We ran r2SCAN+rVV10 on tricarbonyl(trimethylenemethane)ruthenium adsorbed on a full inhibitor layer of butanoic acid (bound by nPrCOOH + OH* → C4H7O2* + H2O; 3.4 per nm²) on a-SiO₂ with an OH site density of 4.1 sites/nm² (simulation cell cross-section 1.45 nm²) (remark: not checked against measurements; one patch of a glass that a learned potential made; the slab has a lower form) and found that its molecular adsorption energy (negative if bound) is -0.70 eV. We ran HSE06-D3(BJ)//r2SCAN+rVV10 on H2 adsorbed on β-Si3N4(0001) with 6.0 OH and 6.0 NH per nm², carrying the product of O-H* + MoCl5 → O-MoCl4* + HCl (simulation cell cross-section 1.50 nm²) (remark: not checked against measurements; the precursor's own reaction is doubtful; the slab has a lower form) and found that its molecular adsorption energy (negative if bound) is -0.05 eV. We ran r2SCAN+rVV10 on tricarbonyl(trimethylenemethane)ruthenium adsorbed on a full inhibitor layer of bis(dimethylamino)dimethylsilane (bound by SiMe2(NMe2)2 → SiC6H17N2* + ½ H2; 1.9 per nm²), less one molecule per cell, on pristine Ru(0001) (simulation cell cross-section 1.57 nm²) (remark: not checked against measurements) and found that its molecular adsorption energy (negative if bound) is -3.38 eV. We ran rev-vdW-DF2//r2SCAN+rVV10 on MoF6 adsorbed on a full inhibitor layer of butylphosphonic acid (bound by BuPO3H2 + OH* → PC4H10O3* + H2O; 5.4 per nm²) on a-Al₂O₃ with an OH site density of 7.2 sites/nm² (simulation cell cross-section 1.11 nm²) (remark: not checked against measurements; one patch of a glass that a learned potential made; the reference layer relaxed to a lower form; the slab has a lower form) and found that its molecular adsorption energy (negative if bound) is -0.30 eV. When HfCl4 adsorbed on a full inhibitor layer of trimethoxy(propyl)silane (bound by Si(nPr)(OMe)3 → SiC5H13O2* + CH2O* + ½ H2; 2.0 per nm²) on pristine Mo(110) (simulation cell cross-section 1.54 nm²) is calculated with optB88-vdW//r2SCAN+rVV10 (remark: not checked against measurements; it binds more strongly between the inhibitors), the molecular adsorption energy (negative if bound) is -0.62 eV. When HfCl4 adsorbed on a full inhibitor layer of butanal (bound by butanal → C4H7O* + ½ H2; 5.6 per nm²) on bare TiN(100) (1.78 nm² cell) is calculated with rev-vdW-DF2//r2SCAN+rVV10 (remark: not checked against measurements; its electronic state is in doubt), the molecular adsorption energy (negative if bound) is -0.36 eV. When (ethylcyclopentadienyl)(pyrrolyl)ruthenium adsorbed on pristine W(110) (simulation cell cross-section 1.13 nm²) is calculated with r2SCAN+rVV10 (remark: crowded by its periodic images; the adsorbed molecule has a nearly broken bond), the molecular adsorption energy (negative if bound) is -5.54 eV. We ran HSE06-D3(BJ)//r2SCAN+rVV10 on (cyclopentadienyl)tris(dimethylamido)hafnium adsorbed on a full inhibitor layer of benzenethiol (bound by PhSH + OH* → C6H5S* + H2O; 4.2 per nm²), less one molecule per cell, on a-HfO₂ with an OH site density of 6.7 sites/nm² (simulation cell cross-section 1.19 nm²) (remark: not checked against measurements; one patch of a glass that a learned potential made) and found that its molecular adsorption energy (negative if bound) is -0.96 eV.